formula, symmetry, functional, remark, ΔE_mix vs. Cmmm Sr₄FePtO₈ and Cmmm Ca₄FePtO₈ [meV/atom]
Sr₃CaFePtO₈, #38, CHGNet 0.3.0 (machine-learned potential), doubtful: the cell and its end members may not have kept one structure, 4.462